First-principles data

When a slab model of the orthorhombic Pca21 ZrO₂ (001) surface (free-standing, 6 cation layers) (c-polar, 1×2 cell, 2 OH⁻ on the +P face and 2 H⁺ on the −P face, 1 Al-for-Zr and 1 F-for-O per 53 Å² cell, dopants in the surface cation layer at the −P end) is calculated with one-shot HSE06 on r²SCAN+rVV10 orbitals and geometries (remark: the same calculation in r2SCAN+rVV10 missed its lab check; includes a rearrangement of a face with the dopants in the middle), the segregation energy from the film's middle (negative if favorable) is -1.139 eV per Al.